Simulation summary

formula & symmetry & case & theory & remark & result \\
\hline
AlAs & F$\bar{4}$3m & under a constant hydrostatic tension of 2 GPa, in tension along [111], other stresses relaxed, stress and strain counted from the hydrostatic state & HSE06 on r2SCAN geometries & not checked against measurements & theoretical tensile strength (estimated at the strain of the r2SCAN stress peak) 12.7 GPa \\
an O vacancy holding one H in amorphous Al-Sn-Zn oxide (Al:Sn:Zn = 1:2:4) & - & charge 0, with H bonded to Zn at 1.60 Å, Zn at 1.73 Å, and 2.68 Å from the nearest O & r2SCAN & a learned potential made the glass & H Bader charge -0.43 e \\